Calculated properties

YCu7O12 [Im-3] by DFT (r2SCAN) -> total magnetic moment per atom 0.00 μ_B/atom
Sc4TiN4 [I4/m] by DFT (r2SCAN) -> total magnetic moment per atom 0.00 μ_B/atom
La3Cr2N6 [I4/mmm] by DFT (r2SCAN) -> total magnetic moment per atom 0.00 μ_B/atom
Ti2W2AlC3 [P6_3/mmc] by DFT (r2SCAN) (remark: the magnetic order is undecided) -> total magnetic moment per atom 0.09 μ_B/atom
TaPt [Pmma] by DFT (r2SCAN) (remark: the magnetic order is undecided) -> total magnetic moment per atom 0.00 μ_B/atom
Dy6Ni16Si7 [Fm-3m] by DFT (r2SCAN) (remark: 4f moments left out) -> total magnetic moment per atom 0.00 μ_B/atom
Cu11Hg6BeAlSn5Te24 [P1] by hybrid DFT (HSE06) -> total magnetic moment per atom 0.00 μ_B/atom
NaGa2HfSiN5 [Pm] by DFT (r2SCAN) -> total magnetic moment per atom 0.00 μ_B/atom
KSnPS4 [P2_1] by DFT (r2SCAN) -> total magnetic moment per atom 0.00 μ_B/atom
SrSc8As4Se6 [P2/m] by DFT (r2SCAN) -> total magnetic moment per atom 0.00 μ_B/atom
C2SF6 [P2_1/m] by r²SCAN+rVV10 -> total magnetic moment per atom 0.00 μ_B/atom
LaPdPt2 [R-3m] by DFT (PBEsol) -> total magnetic moment per atom 0.00 μ_B/atom
CdPtO3 [Pnma] by DFT (r2SCAN) -> total magnetic moment per atom 0.00 μ_B/atom
Zn4Sb2Te3 [P-4m2] by r²SCAN+rVV10 -> total magnetic moment per atom 0.00 μ_B/atom
ZnBeS2 [R3m] by DFT (r2SCAN) -> total magnetic moment per atom 0.00 μ_B/atom
AgAlSi2As4 [I-4] by DFT (r2SCAN) -> total magnetic moment per atom 0.00 μ_B/atom
Heusler LiNi2Ge by DFT (r2SCAN) -> total magnetic moment per atom 0.00 μ_B/atom
Ba2Mg4Ir3 [I4/mmm] by r²SCAN+rVV10 -> total magnetic moment per atom 0.00 μ_B/atom
Nd3YSe6 [R3] by DFT (r2SCAN) (remark: 4f moments left out) -> total magnetic moment per atom 0.00 μ_B/atom
LiBiSe2 [Fd-3m] by r²SCAN+rVV10 -> total magnetic moment per atom 0.00 μ_B/atom
ordered Hf0.25Ti0.75O2 [P2/c] by r²SCAN+rVV10 -> total magnetic moment per atom 0.00 μ_B/atom
PuO2(SO4) [P21/c] by r²SCAN+rVV10 (remark: the magnetic order is undecided) -> total magnetic moment per atom 0.25 μ_B/atom
Sc6Nb3C8 [P-31m] by DFT (PBEsol) -> total magnetic moment per atom 0.00 μ_B/atom
Na2NbSi4O11 [I4/m] by DFT (r2SCAN) (remark: the magnetic order is undecided) -> total magnetic moment per atom 0.00 μ_B/atom